Simulation summary

Crystal  Symmetry  Functional  Remark  Mixing energy relative to CaZnSbH and CaZnBiH in the P3m1 structure [meV/atom]
Ca3Zn3Bi2SbH3  R3, #146  HSE  doubtful: it includes the strain energy of another functional's geometry  0.618